Calculated properties

Crystal	Space group	Case	Method	Remark	Result	experiment
Y6Ge2Se3S	P-1	neutral Ge vacancy, 36-atom cell	r2SCAN	-	density of states within about 0.4 eV of the Fermi level 0.338 states/eV per atom	-
Mg2Ge	P-62m	-	r2SCAN	-	density of states within about 0.2 eV of the Fermi level 0.177 states/eV per atom	-
PbSeO4	P21/c	(001) surface, 10.5 Å film	mBEEF	-	electron affinity 4.01 eV	-
Ca₂MgCu₃Sn₄	C222	-	r2SCAN+SOC	-	density of states within about 0.4 eV of the Fermi level 0.347 states/eV per atom	-
VWMoMn	F-43m	-	r2SCAN	-	lattice constant a 6.040 Å	-
La₃Te₂S	P3̄m1	neutral interstitial lanthanum, 24-atom cell, from the pure elements	r2SCAN	-	formation energy 3.86 eV	-
Mg₅CdSSe₅	P31m	-	r2SCAN	-	elastic Debye temperature 252.4 K	-
Hf2Ta3Ge4	P21/c	Sb substituting for Ge (next to 1 Ge, 4 Hf and 4 Ta), 1 in 16	PBEsol	-	density of states within about 0.4 eV of the Fermi level 0.399 states/eV per atom	-
Pd₃AsSe(001) surface	C2/m	6.4 Å film	HSE03	-	density of states within about 0.2 eV of the Fermi level 0.542 states/eV per atom	-
La₄Sn₂O(100) surface	I4/mmm	7.2 Å film	r2SCAN	-	mean distance to the nearest neighbour 2.889 Å; distance between the film's outermost nuclei 5.446 Å; shortest distance between two atoms 2.398 Å	-
ordered In₀.₂Al₀.₈N(100) surface	I4̄	10.6 Å film	LDA	-	electron affinity 5.31 eV	-
AgBrCl	Cm	free-standing 2D crystal, 1 layer	r2SCAN	-	density of states within about 0.2 eV of the Fermi level 0.991 states/eV per atom	-
Fe₂ZrO₅	Cmcm	neutral oxygen vacancy (next to 2 Fe and 1 Zr), 48-atom cell	r2SCAN+rVV10	doubtful: the moment doesn't fit the electron count, so bands are partly filled on this k-mesh	net spin moment of the cell 0.861 μB; largest spin moment on one atom 3.972 μB	-
Hf₃Ta₂S₃Se₇	P3m1	iodine substitutional on selenium (site 4 of 7), 1 in 21	HSE06+D3(BJ)	-	substitution energy 0.45 eV	-
CsScCdBr6	P312	(11-20) surface, 7.0 Å film	PBEsol	-	surface energy 0.11 J/m²	-
MgScPd₆	P4/mmm	neutral magnesium antisite on the palladium site (next to 8 Pd and 4 Sc), 32-atom cell	r2SCAN	-	density of states within about 0.4 eV of the Fermi level 0.659 states/eV per atom	-
Te(311) surface	Pm3̄m	10.5 Å film	r2SCAN+D3(BJ)+SOC	-	work function 4.85 eV	Te (P3121): work function 4.73 eV (thermal work function)
AgSn₂TeSe₃	R3̄m	neutral tin antisite on the selenium site, 28-atom cell	LDA	-	density of states within about 0.4 eV of the Fermi level 0.345 states/eV per atom	-
BaOsF₆(112̄0) surface	R3̄m	11.3 Å film	r2SCAN+rVV10	doubtful: it includes the strain energy of another functional's geometry	surface energy 0.37 J/m²	-
TiRuIrSn	I-4m2	neutral Ir-on-Ru antisite, 32-atom cell, from the pure elements	AM05	doubtful: it includes the strain energy of another functional's geometry	formation energy -0.15 eV	-
WTi₂VC₄(010) surface	C2/m	6.0 Å film	PBEsol	-	surface energy 3.50 J/m²	-
PdCuSn₄	Fmmm	neutral tin vacancy, 24-atom cell, from the pure elements	HSE06	doubtful: it includes the strain energy of another functional's geometry	formation energy 0.41 eV	-
CoNiSi₂(001) surface	P2₁	4.4 Å film	PBEsol	-	density of states within about 0.2 eV of the Fermi level 0.537 states/eV per atom	-
Ti₃Si₅C₈	Cm	aluminum substitutional on silicon (site 5 of 5), 1 in 10	r2SCAN	-	substitution energy 1.40 eV	-
Nb₄Mo₃Cr(110) surface	P4/mmm	6.7 Å film	MACE-MPA-0 (machine-learned potential)	-	surface energy 2.43 J/m²	-
Sc₂CoP	Amm2	-	BLYP	-	density of states within about 0.4 eV of the Fermi level 0.700 states/eV per atom	-
CaScCu₂Ge₂(112̄0) surface	P3̄m1	8.4 Å film	r2SCAN	-	surface energy 1.34 J/m²	-
KLiS	P4/nmm	(100) surface, 12.8 Å film	r2SCAN	-	electron affinity 1.17 eV	-
MgCu₄Bi	F4̄3m	-	r2SCAN	-	density of states within about 0.4 eV of the Fermi level 0.294 states/eV per atom	-
SrCaMgAsSb	Cmc21	(100) surface, 9.0 Å film	vdW-DF3-opt2	-	electron affinity 3.40 eV	-
SrCa₂Au₃	P4/mmm	-	PBEsol	-	density of states within about 0.2 eV of the Fermi level 0.646 states/eV per atom	-
Cs2AuCdO	P21/m	(010) surface, 4.9 Å film	r2SCAN	-	calculated band gap 1.28 eV	-